* ordered In0.5Ga0.5S0.25Se0.75 in R3m: HSE06+D3(BJ) (remark: doubtful: it includes the strain energy of another functional's geometry) enthalpy of formation -0.62 eV/atom
* intermetallic LiBeBi in P63mc: PET-OMAD-S+D3(BJ) (machine-learned potential) enthalpy of formation -0.12 eV/atom
* intermetallic NbCu4 in I4/m: PBEsol enthalpy of formation 0.11 eV/atom
* Ti2Pt2InSb in I-42d: PET-OMat-S (machine-learned potential) enthalpy of formation -0.76 eV/atom
* ordered HgS0.4Te0.6 in Imm2: optB88-vdW (remark: doubtful: it includes the strain energy of another functional's geometry) enthalpy of formation -0.10 eV/atom
* LaCo2Ga2B (lanthanum cobalt gallium boride) in P4/mmm: PET-OMat-S (machine-learned potential) enthalpy of formation -0.44 eV/atom
* Ti4NbMo3C4 (titanium niobium molybdenum carbide) in R3m: PBEsol enthalpy of formation -0.47 eV/atom
* Tl3In2I5 in C2/m: r2SCAN+SOC (remark: doubtful: it includes the strain energy of another functional's geometry) enthalpy of formation -0.72 eV/atom